| Compound | Symmetry | Case | Functional | Remark | Result |
|---|---|---|---|---|---|
| lithium gallium selenide | No. 160 | - | SevenNet-0 (machine-learned potential) | - | lowest optical phonon at the zone centre (negative if imaginary) 49.64 cm⁻¹ |
| Be4TeSe7 | F-43m | - | DFT-HSE06 | - | theoretical band gap 0.00 eV |
| Be₄EuCo₄ | No. 137 | - | PBE+U | - | volume 11.7 Å³ per atom |
| ordered AlAs₀.₅Sb₀.₅ | No. 160 | - | DFT-PBEsol | - | elastic constant C13 33.22 GPa; elastic constant C33 120.6 GPa; elastic constant C44 29.22 GPa |
| ordered SrHf₀.₅Ti₀.₅O₃ | No. 38 | -0.75% biaxial strain in the (001) plane | DFT-PBE | - | electron effective mass 1.90 electron masses |
| epsilon-Ag₃Sn | - | -1.6% biaxial strain in the (001) plane | DFT-PBEsol | - | longest distance from Ag to its first shell of neighbours 3.044 Å |
| antimony selenide | - | isolated sheet, +2% biaxial strain in its plane | DFT-PBEsol | - | ionization energy 5.23 eV |
| SrCa₆Cd | No. 123 | - | DFT-PBEsol | doubtful: the k-mesh, or the interpolation on it, may be too coarse | density of states within about 0.2 eV of the Fermi level 0.997 states/eV per atom |